We ran r²SCAN on the Mg2RhIn5 (021) surface in #63 and found that its r2SCAN-calculated hydrogen adsorption energy ΔE_H is -0.52 eV. When Ti6C in P-31c (no spin) is calculated with r²SCAN, the ρ is 4.49 g cm⁻³, the atomisation energy per atom is 5.36 eV/atom and the DOS(E_F) is 0.524 per eV per atom. When an interstitial Br atom (Br_i) in Ba2Sc2O5 in #55 is calculated with r²SCAN (remark: with one O atom pushed out of its site, with the framework broken), the binding energy for single-Br insertion is -1.85 eV. When Sr2GaSi in #38 is calculated with r²SCAN, the incompressibility is 40 GPa. We ran r2SCAN+rVV10 on Hf2CuAs in #11 and found that its modulus of rigidity (G) is 91 GPa and its Young's modulus is 228 GPa. When the Pb3SnTe4 (110) surface in #123 (atoms: as cut) is calculated with HSE06, as a correction to r2SCAN+rVV10, the HSE06-calculated ionization energy (IE) is 4.11 eV and the E_vac − E_C (HSE06) is 3.61 eV. When the (110) surface of LaZn3Ge in Cmcm is calculated with r²SCAN, the r2SCAN energy change on adsorption of NH3 without dissociation is -0.84 eV. We ran the study of a defect (r2SCAN, against HSE06's band edges) on an interstitial Be atom (Be_i) in ScAl3N4 in #8 and found that its defect formation energy E_f (E_F at midgap, most favorable chemical potentials) is 0.62 eV and its formation energy of the interstitial with the Fermi level at midgap, referenced to the pure element is 0.55 eV.